BiPd (P6_3/mmc, #194) by DFT-PBEsol -> density of states within about 0.2 eV of the Fermi level 0.476 states/eV per atom, mean Fermi velocity 8.364 10⁵ m/s, Drude plasma energy (mean over directions) 6.966 eV, Drude plasma energy (in the basal plane) 7.175 eV, Drude plasma energy (along c) 6.527 eV, resistivity times mean free path, ρλ (mean over directions) 9.904 10⁻¹⁶ Ω m²
B8 beryllium telluride by DFT-PBE -> density of states within about 0.2 eV of the Fermi level 0.117 states/eV per atom, energy relative to the wurtzite structure 409.1 meV/atom
FNa2P (P-6m2, #187), at 5 GPa by DFT-PBE -> density of states within about 0.2 eV of the Fermi level 0.136 states/eV per atom
N3W2Zr (I4/mmm, #139) by optB86b-vdW -> density of states within about 0.2 eV of the Fermi level 0.527 states/eV per atom
ordered TiSi0.5Ge0.5 (Pmmm, #47) by AM05 -> density of states within about 0.2 eV of the Fermi level 0.591 states/eV per atom
Sr2N (strontium subnitride) (R-3m, #166), same cell size and shape as Ba2N by DFT (LDA) -> density of states within about 0.2 eV of the Fermi level 0.312 states/eV per atom, mean Fermi velocity 4.869 10⁵ m/s
CdMn2Sb (P-6m2, #187) by DFT-PBE -> density of states within about 0.2 eV of the Fermi level 0.851 states/eV per atom, mean Fermi velocity 3.224 10⁵ m/s, spin polarisation near the Fermi level -40.83 %, largest spin moment on one atom 3.575 μB
MoS4V, isolated sheet by vdW-DF -> density of states within about 0.2 eV of the Fermi level 0.566 states/eV per atom
Cs2CuF6 (Fm-3m, #225) by r²SCAN+D3(BJ) -> density of states within about 0.2 eV of the Fermi level 0.606 states/eV per atom, spin polarisation near the Fermi level 100 %, largest spin moment on one atom 0.589 μB
Ge2InSbTe5 (P3m1, #156), uniaxial strain ∥ [1-100]: -1.5% by rVV10 (remark: doubtful) -> density of states within about 0.2 eV of the Fermi level 0.336 states/eV per atom
FeSiZn2 (Fm-3m, #225) by DFT (LDA) (remark: not the ground state) -> density of states within about 0.2 eV of the Fermi level 0.785 states/eV per atom, mean Fermi velocity 3.206 10⁵ m/s, spin polarisation near the Fermi level -45.78 %, largest spin moment on one atom 1.226 μB
Al4CoCu2Ir (Cmm2, #35) by DFT-PBEsol -> density of states within about 0.2 eV of the Fermi level 0.093 states/eV per atom
CGePbSn (P-4m2, #115), under biaxial strain of -0.8% in the (001) plane by DFT-PBE (remark: doubtful) -> density of states within about 0.2 eV of the Fermi level 0.205 states/eV per atom, energy relative to the unstrained cell 0.676 meV/atom
ordered Si0.5Sn0.5 (P-3m1, #164) by DFT-r2SCAN -> density of states within about 0.2 eV of the Fermi level 0.252 states/eV per atom
rock salt hafnium nitride by revTPSS -> density of states within about 0.2 eV of the Fermi level 0.304 states/eV per atom, mean Fermi velocity 10.87 10⁵ m/s
ordered Hf0.4Zr0.6N (R-3m, #166) by DFT-PBE -> density of states within about 0.2 eV of the Fermi level 0.340 states/eV per atom